We ran GGA-PBEsol on B substituting for C (site 1 of 2) in Si5C2Ge2Sn (space group R3m) (16.7% B) and found that its average DOS within approximately ±0.4 eV of the Fermi level is 0.199 states/eV per atom.
When neutral interstitial rhenium (Re$_{\mathrm{i}}$) in MoRe$_{3}$S$_{4}$Te$_{4}$ (space group R3m, #160) (48-atom cell) is calculated with SCAN, the average DOS within approximately ±0.4 eV of the Fermi level is 0.199 states/eV per atom.
When a tin dopant on a niobium site (Sn$_{\mathrm{Nb}}$) in WC-type niobium(III) nitride (under +0.75% of biaxial strain in the (0001) plane, 12.5% Sn) is calculated with GGA-PBEsol, the average DOS within approximately ±0.4 eV of the Fermi level is 0.185 states/eV per atom.
When LaPtIn (space group P-62m) is calculated with GGA-PBEsol, the average DOS within approximately ±0.4 eV of the Fermi level is 0.662 states/eV per atom.
We ran r²SCAN on a platinum dopant on a copper site (Pt$_{\mathrm{Cu}}$) in θ-CuGa$_{2}$ (space group P4/mmm, #123) (1 in 8) and found that its average DOS within approximately ±0.4 eV of the Fermi level is 0.237 states/eV per atom.
When B2 nickel monoaluminide (space group Pm$\bar{3}$m, #221) is calculated with GGA-PBEsol, the average DOS within approximately ±0.4 eV of the Fermi level is 0.426 states/eV per atom.
We ran r²SCAN on neutral chromium on the titanium site (Cr$_{\mathrm{Ti}}$) (site 2 of 2) in Ti$_{3}$CrN$_{4}$ (space group P4/mmm, #123) (32-atom cell) and found that its average DOS within approximately ±0.4 eV of the Fermi level is 0.408 states/eV per atom, its spin polarization near the Fermi level is -5.50 %, its total magnetization of the cell is 1.55 μB and its maximum site-projected spin moment is 2.693 μB.
When TiMo$_{3}$CN$_{3}$ (space group P3m1, #156) is calculated with AM05, the average DOS within approximately ±0.4 eV of the Fermi level is 0.470 states/eV per atom, the spin polarization near the Fermi level is -2.97 % and the maximum site-projected spin moment is 0.231 μB.
When Ti3MoRuCo (space group P4mm) (under +0.5% of biaxial strain in the (001) plane) is calculated with SCAN, the average DOS within approximately ±0.4 eV of the Fermi level is 0.684 states/eV per atom, the spin polarization near the Fermi level is 10.83 % and the maximum site-projected spin moment is 1.296 μB.
When a neutral Zr vacancy in α-Zr (space group P63/mmc) (36-atom cell) is calculated with TPSS, the average DOS within approximately ±0.4 eV of the Fermi level is 1.126 states/eV per atom.
When EuGe2-type calcium disilicide is calculated with r²SCAN, the average DOS within approximately ±0.4 eV of the Fermi level is 0.152 states/eV per atom.
We ran r²SCAN on Pb substituting for Sn in beta-Sn (space group I41/amd) (6.25% Pb) and found that its average DOS within approximately ±0.4 eV of the Fermi level is 0.453 states/eV per atom.
When a bismuth dopant on a tungsten site (Bi$_{\mathrm{W}}$) in NbW$_{2}$CN$_{2}$ (space group P$\bar{6}$m2, #187) (under -2.4% of biaxial strain in the (0001) plane (on the ordered crystal's own axes), 1 in 8) is calculated with GGA-PBEsol, the average DOS within approximately ±0.4 eV of the Fermi level is 0.296 states/eV per atom.
We ran GGA-PBEsol on orthorhombic TiNiSi (space group Pnma) and found that its average DOS within approximately ±0.4 eV of the Fermi level is 0.553 states/eV per atom.
We ran GGA-PBEsol on neutral indium on the antimony site (In$_{\mathrm{Sb}}$) in Ni$_{2}$CuInSb (space group P3m1, #156) (30-atom cell) and found that its average DOS within approximately ±0.4 eV of the Fermi level is 0.425 states/eV per atom.
We ran GGA-PBEsol on Hf$_{2}$CO (space group R$\bar{3}$m, #166) and found that its average DOS within approximately ±0.4 eV of the Fermi level is 0.273 states/eV per atom.
When ordered Sn$_{0.25}$Ge$_{0.75}$ (space group Fmm2, #42) is calculated with r²SCAN, the average DOS within approximately ±0.4 eV of the Fermi level is 0.062 states/eV per atom.
We ran r²SCAN on a lanthanum dopant on a strontium site (La$_{\mathrm{Sr}}$) in SrCa$_{5}$ (space group C2/m, #12) (1 in 6) and found that its average DOS within approximately ±0.4 eV of the Fermi level is 1.143 states/eV per atom.
When neutral interstitial copper (Cu$_{\mathrm{i}}$) in CaCu5-type LaCu$_{5}$ (36-atom cell) is calculated with GGA-PBEsol, the average DOS within approximately ±0.4 eV of the Fermi level is 0.549 states/eV per atom.
We ran GGA-PBE on a neutral C vacancy in Hf2TiCN2 (space group I4/mmm) (30-atom cell) and found that its average DOS within approximately ±0.4 eV of the Fermi level is 0.309 states/eV per atom.
When a nitrogen dopant on a carbon site (N$_{\mathrm{C}}$) in Hf$_{2}$CSn MAX phase (space group P6$_{3}$/mmc, #194) (1 in 8) is calculated with GGA-PBE (remark: doubtful), the average DOS within approximately ±0.4 eV of the Fermi level is 0.320 states/eV per atom.
When Si$_{5}$C$_{3}$Ge$_{2}$ (space group Cm, #8) is calculated with GGA-PBEsol, the average DOS within approximately ±0.4 eV of the Fermi level is 0.206 states/eV per atom.
We ran GGA-PBEsol on WAs2 (space group C2/m) and found that its average DOS within approximately ±0.4 eV of the Fermi level is 0.422 states/eV per atom.
We ran GGA-PBEsol on a copper dopant on a nickel site (Cu$_{\mathrm{Ni}}$) (site 2 of 3) in Ti$_{3}$Ni$_{3}$Al$_{2}$ (space group Pm, #6) (16.7% Cu) and found that its average DOS within approximately ±0.4 eV of the Fermi level is 0.927 states/eV per atom.
We ran GGA-PBEsol on a gallium dopant on an aluminum site (Ga$_{\mathrm{Al}}$) in NbAl$_{12}$ (space group Im$\bar{3}$, #204) (1 in 24) and found that its average DOS within approximately ±0.4 eV of the Fermi level is 0.460 states/eV per atom.
We ran GGA-PBE on C substituting for N (next to 6 Hf) in Hf2Zr2N3 (space group R3m) (1 in 12) (remark: doubtful) and found that its average DOS within approximately ±0.4 eV of the Fermi level is 0.432 states/eV per atom.
We ran GGA-PBE on Zn substituting for Au in FePd6Au (space group P4/mmm) (1 in 4) and found that its average DOS within approximately ±0.4 eV of the Fermi level is 0.942 states/eV per atom, its spin polarization near the Fermi level is -27.71 %, its total magnetization of the cell is 18.6 μB and its maximum site-projected spin moment is 3.284 μB.
When half-Heusler TaCoSb is calculated with GGA-PBEsol (remark: doubtful), the average DOS within approximately ±0.4 eV of the Fermi level is 1.030 states/eV per atom.
When an arsenic dopant on a germanium site (As$_{\mathrm{Ge}}$) (site 3 of 5) in ordered Sn$_{0.5}$Ge$_{0.5}$ (space group Imm2, #44) (1 in 15) is calculated with DFT-LDA, the average DOS within approximately ±0.4 eV of the Fermi level is 0.137 states/eV per atom.
When NiRhAs2Se6 (space group C2) is calculated with DFT-LDA, the average DOS within approximately ±0.4 eV of the Fermi level is 0.470 states/eV per atom.
When a neutral P-on-Al antisite (next to 1 N) in GaAl3N3P (space group P3m1) (32-atom cell) is calculated with GGA-PBE, the average DOS within approximately ±0.4 eV of the Fermi level is 0.035 states/eV per atom.
When neutral interstitial tin (Sn$_{\mathrm{i}}$) in ordered Sn$_{0.25}$Si$_{0.75}$ (space group Pmma, #51) (32-atom cell) is calculated with GGA-PBE, the average DOS within approximately ±0.4 eV of the Fermi level is 0.214 states/eV per atom.